Computed values

crystal	space group	system	theory	remark	result
Pt2Al3	P-3m1	point defect Pt(i)	RPBE + transition-state theory with r2SCAN vibrations	the same calculation in r2SCAN missed its lab check on diffusion in compounds	log10 of the defect's own diffusion coefficient in cm²/s at 300 °C (in the basal plane) -18.7
tantalum heminitride (Ta2N)	P-3m1	random substitution of tantalum by tungsten, 3.0 per 100 lattice sites, or 5% of the Ta sites	r2SCAN on PBEsol geometries	-	density of states at the Fermi level 0.38 states/(eV atom)
gallium monoarsenide (GaAs)	F-43m	in biaxial tension in (111), equal strains in the plane, free along its normal	DFT (PBEsol)	not checked against measurements	ideal biaxial strength (first peak of the true stress) 12.3 GPa; engineering biaxial strain at the peak stress 20 %
wolfram (W)	Im-3m	free-standing [111] nanowire (d = 1.19 nm), 19 atoms per repeat, 300 K, current along the wire	PBEsol on rescaled r2SCAN geometries	not checked against measurements	ballistic conductance 17.2 G₀; ballistic conductance per cross-sectional area 1.22 ×10¹⁵ S/m²; ratio to the bulk's ballistic conductance per area 1.28; ratio to the bulk's conductivity (at the same constant relaxation time) 0.843
reaction RuOF4(g) + 2 CH3CH2OH(g) → Ru(s) + 2 CH3CHO(g) + 1/2 O2(g) + 4 HF(g)	-	-	ωB97M(2) with measured sublimation enthalpies	the same calculation in ωB97M-V missed its lab check	reaction enthalpy at 298 K -1.76 eV
Si0.5Ge0.5(100) (2×1) reconstruction with one Cl on each atom of the dimers	-	etch step (*Ge)GeCl3 + Cl(g) → *Ge• + GeCl4(g) (Cl• breaking the last Ge-Ge back bond; once the site has reacted with 2 Cl2), at a site where one Ge atom starts bonded to Cl at 2.17, Cl at 2.17, Cl at 2.18, Ge at 2.57 Å, 1.22 nm² cell	r2SCAN+rVV10	includes the strain of a crowded layer; one random arrangement of the alloy	zero-point correction to the activation barrier (from the adsorbed state) -0.01 eV
I atom loss from gaseous CoI(CO)2 to form Co(CO)2	-	-	PBE0-D3(BJ)//ωB97X-D3(BJ)	not checked against measurements; the double hybrid and the other functionals disagree	bond dissociation energy at 0 K 2.82 eV
carborundum (SiC)	P63mc	Sn dopant on the Si sublattice at the C core of the 90° Shockley partial on the basal plane, 4H polytype, Burgers vector 1/3⟨1-100⟩, line along ⟨11-20⟩, glide plane (0001), core structure: glide set, with the double-period reconstruction, one defect per 12.3 Å of line	DFT (r2SCAN)	this method missed its lab check in Si	binding energy to the dislocation (positive if they attract, Fermi level 0.48 eV above the valence band) 0.98 eV; binding energy to the dislocation (positive if they attract, Fermi level 2.4 eV above the valence band) 0.98 eV
monoclinic ZrO2(-111), hydroxylated (4.5 bridging OH per nm²)	-	dichlorobis(cyclopentadienyl)hafnium adsorbed, 1.33 nm² cell	HSE06-D3(BJ)//r2SCAN+rVV10	not checked against measurements; includes a rearrangement of the surface	molecular adsorption energy (negative if bound) -1.99 eV
dissociation of adsorbed CH3N(CH3)CHO into adsorbed CH3N(CH)CH3 and O on Cu(111)	-	-	RPBE//rev-vdW-DF2	the reactant is unbound in this method, so this means little	activation barrier from the adsorbed reactant 1.95 eV
isolated Pt_ad on pseudomorphic Pt_2ML/Ir(111)	-	-	transition-state theory on RPBE with r2SCAN+rVV10's prefactor	not checked against measurements; the added element's arrangement is assumed	rate per path of hopping in the easiest direction (25 °C) 2e+08 s⁻¹; rate per path of hopping in the easiest direction (100 °C) 1.3e+09 s⁻¹; rate per path of hopping in the easiest direction (250 °C) 1e+10 s⁻¹; rate per path of hopping in the easiest direction (400 °C) 3.2e+10 s⁻¹
a-In–Ga–Zn–O with cation ratio In:Ga:Zn = 4:2:3	-	H atom (neighbours Ga at 1.63 Å (which has 3 O), In at 2.00 Å (4 O); nearest O at 2.80 and 2.88 Å) at an O vacancy holding one H (charge +1; as H on metal; the missing O was bonded to 1 In, 1 Ga and 1 Zn; nearest metals Ga at 1.8 Å, In at 2.1 Å, Zn at 2.4 Å, In at 3.2 Å and Zn at 3.3 Å)	DFT (r2SCAN)	such values missed their lab check, which had only other elements; a learned potential made the glass	quadrupole coupling C_Q of ²H 0.078 MHz; field-gradient asymmetry η 0.18
gaseous Zr(NMe2)3⁻	-	singlet, anion of: tris(dimethylamido)zirconium	r2SCAN-D4//ωB97X-D3(BJ)	more diffuse functions might bind the anion more	electronic energy of the triplet relative to the singlet 0.34 eV
disordered RuO2 layer on Ru(0001), with 3.8 OH per nm² (a model of ruthenium's native oxide)	-	(dimethylamino)trimethylsilane adsorbed, 1.57 nm² cell	r2SCAN+rVV10	not checked against measurements; includes a change of the surface's moments; includes a rearrangement of the surface; one patch of a glass that a learned potential made	molecular adsorption energy (negative if bound) -1.60 eV
neutral Ti atom interacting with a neutral Rb atom in vacuum	-	lowest electronic state found, head-on collision, by centre-of-mass energy	scalar-relativistic PBE0	not checked against measurements	distance of closest approach (at 1 eV) 2.258 Å; distance of closest approach (at 3 eV) 1.977 Å; distance of closest approach (at 10 eV) 1.665 Å; distance of closest approach (at 30 eV) 1.378 Å; distance of closest approach (at 100 eV) 1.067 Å; distance of closest approach (at 300 eV) 0.812 Å
gallium mononitride (GaN)	P63mc	N vacancy at the pure-edge threading dislocation with b = a, Burgers vector 1/3⟨11-20⟩, line along [0001], glide plane (1-100), core structure: 5/7 ring, one defect per 10.4 Å of line	dielectric-dependent r2SCAN hybrid on r2SCAN geometries	the same calculation in r2SCAN missed its lab check in Si	binding energy to the dislocation (positive if they attract, charge +1) 2.75 eV